Calculated properties

Task: estimate the DFT-LDA result for tetragonal FePd2Ni in P4/mmm, no. 123 (+2% biaxial strain in the (001) plane, other dimensions held).
Answer: net spin moment 1.13 μ_B/atom